Computed values

Q: What does PET-OMat-S (machine-learned potential) give for Sc2InAl2N5 [C2/c]?
A: The speed of sound (shear waves, polycrystal) is 5.029 km s⁻¹ and the θD^el is 753.8 K.

Q: What does PBE+U+D4 give for Cs₂AuCuO₂ [C2/m]?
A: The speed of sound (shear waves, polycrystal) is 1.050 km s⁻¹ and the θD^el is 115.3 K.

Q: What does PET-MAD-S 1.6 (machine-learned potential) give for SrSnSe₂ [Fd3̄m]?
A: The speed of sound (shear waves, polycrystal) is 2.376 km s⁻¹ and the θD^el is 254.4 K.

As measured, AlP (F-43m) has a Debye temperature of 687 K (300 K).
Q: What does MACE-MPA-0 (machine-learned potential) give for wurtzite aluminum phosphide [P6₃mc]?
A: The speed of sound (shear waves, polycrystal) is 4.313 km s⁻¹ and the θD^el is 521.4 K.